DFT results

trigonal VPt2S6 [#164], under 2 GPa pressure
functional: rev-vdW-DF2
DOS within ~0.2 eV of EF: 0.296 states/eV per atom
spin polarization ratio near the Fermi energy: 69.49 %
largest on-site spin moment: 1.238 Bohr magnetons
magnetocrystalline anisotropy energy (MAE, easy axis positive): 0.016 meV atom⁻¹
magneto-crystalline anisotropy energy (MAE) per volume (positive values favour an easy axis): 0.148 MJ/m³
M_orb for the most magnetic atomic species: -0.027 Bohr magnetons

tetragonal CoNi4 [#87]
functional: LDA
DOS within ~0.2 eV of EF: 1.272 states/eV per atom
spin polarization ratio near the Fermi energy: -72.90 %
VRH shear modulus G: 124.5 GPa
VRH-averaged elastic modulus E: 321.7 GPa
C11: 396.0 GPa
C12: 173.3 GPa

rhombohedral PdPt2Si4 [#166]
functional: r2SCAN
DOS within ~0.2 eV of EF: 0.304 states/eV per atom

trigonal Ge2Ga2Te5 [#164]
functional: LDA
DOS within ~0.2 eV of EF: 0.356 states/eV per atom

hexagonal Fe3ZnGe2 [#191]
functional: rMS-RPBEl
DOS within ~0.2 eV of EF: 0.463 states/eV per atom
spin polarization ratio near the Fermi energy: -34.16 %
largest on-site spin moment: 1.808 Bohr magnetons

hexagonal V4AuAlB2 [#187]
functional: PBEsol
DOS within ~0.2 eV of EF: 0.468 states/eV per atom
VRH shear modulus G: 96.75 GPa
VRH-averaged elastic modulus E: 245.6 GPa
C11: 296.0 GPa
C12: 117.9 GPa
C13: 113.6 GPa

B2 VRu [Pm-3m], +2.4% uniaxial strain along [111], other dimensions held
functional: AM05
DOS within ~0.2 eV of EF: 1.683 states/eV per atom
Fermi velocity averaged over the Fermi surface: 2.955 10⁵ m/s
elastic strain energy: 9.332 meV atom⁻¹
uniaxial stress σ (positive in tension): 9.392 GPa

cubic Hf4BP3 [#221], under 4.5 GPa pressure
functional: HSE12s
DOS within ~0.2 eV of EF: 0.230 states/eV per atom